With HSE, we obtain for F-doped amorphous Ga-Zn-O (one F_O, Ga:Zn = 1:2) (mean of 4 sites, coordination of the replaced O: 1 Ga + 3 Zn) (remark: a learned potential made the glass; not checked against measurements) an energy of the oxygen vacancy filling reaction with half a molecule of F2 (defect charge 0 unfilled and +1 filled, Fermi level at the conduction band minimum, negative if favoured) of -3.98 eV and an energy of the oxygen vacancy filling reaction with half a molecule of F2 (defect charge +2 unfilled and +1 filled, Fermi level at the conduction band minimum, negative if favoured) of -4.77 eV.
With HISS, we obtain for F on O's site in amorphous Ga-Zn oxide (Ga:Zn = 5:1) (at an O site originally bonded to Ga at 1.90 Å, Ga at 1.92 Å, Zn at 2.01 Å, Zn at 2.12 Å) (remark: a learned potential made the glass; not checked against measurements; one site in one model; includes a lasting rearrangement of the glass) an energy of the oxygen vacancy filling reaction with half a molecule of F2 (defect charge 0 unfilled and +1 filled, Fermi level at the conduction band minimum, negative if favoured) of -4.28 eV and an energy of the oxygen vacancy filling reaction with half a molecule of F2 (defect charge +2 unfilled and +1 filled, Fermi level at the conduction band minimum, negative if favoured) of -6.86 eV.
With HISS, we obtain for N on O's site in amorphous Ga-Zn oxide (Ga:Zn = 1:1) (at an O site originally bonded to Ga at 1.85 Å, Ga at 1.89 Å, Zn at 1.97 Å) (remark: a learned potential made the glass; not checked against measurements, and a related check on crystals missed; one site in one model; includes a lasting rearrangement of the glass) an energy of the oxygen vacancy filling reaction with half a molecule of N2 (defect charge 0 unfilled and -1 filled, Fermi level at the conduction band minimum, negative if favoured) of -1.48 eV and an energy of the oxygen vacancy filling reaction with half a molecule of N2 (defect charge +2 unfilled and -1 filled, Fermi level at the conduction band minimum, negative if favoured) of -2.27 eV.
Calculations on N on O's site in amorphous In-Ga-Zn oxide (In:Ga:Zn = 4:1:1) (at an O site originally bonded to In at 2.05 Å, In at 2.18 Å, In at 2.26 Å, In at 2.46 Å) with DD-PBE0 (remark: a learned potential made the glass; not checked against measurements, and a related check on crystals missed; one site in one model) yield an energy of the oxygen vacancy filling reaction with half a molecule of N2 (defect charge +2 unfilled and -1 filled, Fermi level at the conduction band minimum, negative if favoured) of 1.58 eV.
With HSE06 (relaxed in HSE06), we obtain for F on O's site in amorphous In-Zn oxide (In:Zn = 1:2) (at an O site originally bonded to Zn at 1.95 Å, In at 2.15 Å, In at 2.23 Å, Zn at 2.46 Å, In at 2.48 Å) (remark: a learned potential made the glass; not checked against measurements; one site in one model) an energy of the oxygen vacancy filling reaction with half a molecule of F2 (defect charge 0 unfilled and +1 filled, Fermi level at the conduction band minimum, negative if favoured) of -5.37 eV and an energy of the oxygen vacancy filling reaction with half a molecule of F2 (defect charge +2 unfilled and +1 filled, Fermi level at the conduction band minimum, negative if favoured) of -3.73 eV.
With DD-PBE0, we obtain for Cl on O's site in amorphous Ga2O3 (mean over sites) (remark: a learned potential made the glass; not checked against measurements) an energy of the oxygen vacancy filling reaction with half a molecule of Cl2 (defect charge 0 unfilled and +1 filled, Fermi level at the conduction band minimum, negative if favoured) of 0.05 eV.